DFT results

formula; system; theory; remark; net Mo loading per cycle at T = 400 °C [atoms/nm²]
Mo thermal ALD on Mo(321) with MoCl4 as the precursor and NH3 as the co-reactant; doses: 10 Pa for 2 s then 100 Pa for 10 s, with 5 s purges; a mean-field microkinetic model on RPBE//rev-vdW-DF2 (worse than guessing on published processes); "this model missed its lab check; every site acts as a step edge in the model; saturation is unsure, as dense layers rebuild the surface; etching; that may be false, as this functional puts deposition too far uphill; etching may be this functional's error"; -2.3